Simulation summary

Within r2SCAN+rVV10, As substituting for Se in Pb₃S₂Se in C2/c (on 1 of 6 sublattice sites) (remark: doubtful) is found to have a substitution energy E_sub of 1.48 eV.
Within LDA, Pt substituting for Cu in Y2AuCuSi2 in P-6m2 (1 in 4) (remark: doubtful: it includes the strain energy of another functional's geometry) is found to have a substitution energy E_sub of -1.54 eV.
Al substituting for Zn (site 5 of 5) in Mg3Zn5S7Se in P3m1 (1 in 15) was studied in LDA (remark: doubtful: it includes the strain energy of another functional's geometry), where its substitution energy E_sub equals 0.99 eV.
S substituting for As in CdSnGePAs in P1 (on 1 of 7 sublattice sites) was studied in r2SCAN, where its substitution energy E_sub equals -0.32 eV.
Within r2SCAN, Rb substituting for Ba in ordered Ba₀.₅Sr₀.₅Ge in Pmc2₁ (on 1 of 8 sublattice sites) is found to have a substitution energy E_sub of 1.25 eV.
Lu substituting for Sc in LaSc₂O₄ in I4₁/amd (on 1 of 8 sublattice sites) was studied in HSE06 (remark: doubtful: the cells may differ in a second way, such as a distortion that only some of them made, so their differences needn't come from the stated change), where its substitution energy E_sub equals -0.09 eV.
Within r2SCAN, Ge substituting for Si in Zn₂SiO₄-V (on 1 of 4 sublattice sites) is found to have a substitution energy E_sub of 3.36 eV.
N substituting for O (next to 2 Pb) in K₂PbO₃ in Cmc2₁ (on 1 of 18 sublattice sites) was studied in LDA (remark: doubtful: it includes the strain energy of another functional's geometry), where its substitution energy E_sub equals 4.65 eV.